| compound | system | theory | remark | bond dissociation energy (BDE) at 0 K [eV] |
|---|---|---|---|---|
| bond scission in a free AlH(OH2) molecule to form AlH and H2O | - | r2SCAN-D4//ωB97X-D3(BJ) | not checked against measurements; a structure keeps a stray imaginary mode | 0.44 |
| gas-phase dissociation SnMe3(OH) → SnMe2(OH) + CH3 | - | ωB97M-V//ωB97X-D3(BJ) | not checked against measurements | 2.93 |
| gas-phase dissociation Hf(NMe2)3(OH) → Hf(NMe2)3 + OH | - | ωB97M-V//ωB97X-D3(BJ) | not checked against measurements | 5.84 |
| the gas-phase dissociation ZnEt(OSiH3) → ZnEt + SiH3O | - | CCSD(T)//ωB97X-D3(BJ) | not checked against measurements | 4.84 |
| the gas-phase dissociation Si(nBu)Cl3 → Si(nBu)Cl2 + Cl | - | PBE0-D3(BJ)//ωB97X-D3(BJ) | not checked against measurements | 4.69 |
| gas-phase dissociation Rh(C5Me5)(C2H4) → Rh(C5Me5) + C2H4 | - | r2SCAN-D4//ωB97X-D3(BJ) | not checked against measurements | 2.28 |
| the gas-phase dissociation SiH(NH2) → Si(NH2) + H | - | ωB97M-V//ωB97X-D3(BJ) | not checked against measurements | 3.24 |
| gas-phase dissociation WO(NMe2)2 → W(NMe2)2 + O | - | ωB97M-V//ωB97X-D3(BJ) | not checked against measurements; a ground state's spin is unsure | 7.80 |
| the gas-phase dissociation CH2(SiMe3)2 → (CH3)2SiCH2Si(CH3)3 + CH3 | parent molecule: bis(trimethylsilyl)methane | r2SCAN-D4//ωB97X-D3(BJ) | not checked against measurements | 3.59 |
| gas-phase dissociation InCl(NMe2) → In(NMe2) + Cl | - | r2SCAN-D4//ωB97X-D3(BJ) | not checked against measurements | 2.64 |
| gas-phase dissociation SnMeI → SnMe + I | - | PBE0-D3(BJ)//ωB97X-D3(BJ) | not checked against measurements | 2.85 |
| gas-phase dissociation Sn(CH2SiMe3)Cl3 → Sn(CH2SiMe3)Cl2 + Cl | - | PBE0-D3(BJ)//ωB97X-D3(BJ) | not checked against measurements | 3.70 |